surface reaction CoCl(ads) → Co(ads) + Cl(ads) on Co/Si-terminated CoSi2(110) by harmonic transition-state theory on r²SCAN+rVV10//rev-vdW-DF2 (remark: the same calculation in rev-vdW-DF2 missed its lab check on barriers) → log10 k_f(200 °C) in s⁻¹ 11.1, log10 k_f(300 °C) in s⁻¹ 11.3, log10 k_f(400 °C) in s⁻¹ 11.4, log10 of the site-normalized backward rate constant in s⁻¹ at unit coverages, 300 °C 7.2
OH-terminated β-Ga2O3(010) with 5.8 terminal OH/nm² plus 5.8 bridging OH/nm², reaction O-H* + WF6 → O-WF5* + HF (first ligand exchange), slab model with a 1.37 nm² lateral cell by HSE06-D3(BJ)//r²SCAN+rVV10 (remark: r2SCAN+rVV10 missed its lab check on barriers; a higher saddle may lie on the way; a lower path may exist) → E_TS − E(separated reactants) -0.44 eV, E_b,rev from an intermediate state 0.81 eV, energetic span of the reaction path, desorption included (largest rise from any state to a later one) 0.58 eV
clean 2×1-reconstructed Si(001), reaction SiH3Cl(g) → SiH2Cl* + H* (dissociative adsorption) at facing atoms of two dimer rows (bare Si and bare Si), simulation box cross-sectional area: 2.36 nm2 by r²SCAN+rVV10 (remark: this method missed its lab check on barriers) → E_act (adsorbed reactants → TS) 0.10 eV, largest energy rise from any state to any later state along the reaction coordinate 0.10 eV
reaction Ru(acac)2(CO)2* → Ru(acac)(CO)2* + acac* on Al-terminated RuAl(100) precovered with 1.9 CH3CH(CH2)CH3 per nm², 1.61 nm² cell, acac: acetylacetonate by harmonic transition-state theory on RPBE//rev-vdW-DF2 (remark: may be too fast, as any rise to the separated fragments isn't counted) → log10 k_f(200 °C) in s⁻¹ 13.0, log10 k_f(300 °C) in s⁻¹ 13.1, log10 k_f(400 °C) in s⁻¹ 13.1
gaseous GeH2(CO), name: carbonyldihydridogermanium by binary-encounter-Bethe (BEB) theory on G0W0 levels//ωB97X-D3(BJ) (remark: not checked against measurements) → total electron-impact ionization cross section Q_ion(70 eV) 7.63 Å², total electron-impact ionization cross section Q_ion(100 eV) 7.24 Å², total electron-impact ionization cross section Q_ion(200 eV) 5.59 Å², total electron-impact ionization cross section Q_ion(500 eV) 3.23 Å², total electron-impact ionization cross section Q_ion(1000 eV) 1.95 Å²
β-Si3N4(0001) bearing 6.0 OH and 6.0 NH per nm², following the adsorption of 5.3 HCl per nm², periodic surface cell, 1.50 nm² in area by r²SCAN+rVV10 (remark: a rebuilt layer, which a real surface needn't reach; from a provisional projection; the starting surface has a lower form) → bond-averaged H-N ICOHP for added H atoms with N coordination number 1 -8.50 eV, mean ICOBI per H–N bond, added H with 1 N neighbours 0.79
reaction SiH3SiH2* → SiH3* + SiH2* on the Ru/Si termination of CsCl-type RuSi(110) precovered by Si at 8.2 per nm², slab area 0.97 × 10⁻¹⁴ cm² per cell by optB88-vdW//rev-vdW-DF2 (remark: the same calculation in rev-vdW-DF2 missed its lab check on clean surfaces' barriers; the surface itself rearranges; an adsorbed state may be short-lived) → activation energy from the adsorbed reactant 0.37 eV
ZnTe (zinc telluride) (F-43m), (111)[1-10] shear loading, all other σ_ij = 0 by RPBE (remark: not checked against measurements; another distortion may set in much earlier) → shear strain (engineering) at peak stress 38.5 %